According to r2SCAN with HSE06 band edges, the point defect V_O in Ti₂CaSrO₆ (Pmc2₁, no. 26) (site 2b at 0.5 0.32 0.49) (remark: further charges may be stable) has a double donor level (2+/+) above Ev of 3.87 eV, a double donor level (2+/+) below Ec of 0.00 eV, a donor level (+/0) above Ev of 3.88 eV and a donor level (+/0) below Ec of 0.00 eV. According to r2SCAN+rVV10, the (101̄) surface of BiZnSr₂P (P2₁/m, no. 11) (Bi-terminated, with Sr beneath) has a surface energy per unit area of 0.59 J/m^2. At the r2SCAN+U level, a disordered solid solution of BaMo₀.₂Sn₀.₈(PO₄)₂ (C2/m, no. 12) shows a mean Mo–O NN distance of 2.03 angstrom and a mean Sn–O NN distance of 2.04 angstrom. According to r2SCAN with HSE06 band edges, the point defect S_F in cubic barium difluoride (Fm3̄m, no. 225) (remark: further charges may be stable) has a triple donor level (3+/2+) above Ev of 2.32 eV, a triple donor level (3+/2+) below Ec of 6.45 eV, a double donor level (2+/+) above Ev of 2.86 eV, a double donor level (2+/+) below Ec of 5.90 eV, a donor level (+/0) above Ev of 3.51 eV and a donor level (+/0) below Ec of 5.25 eV.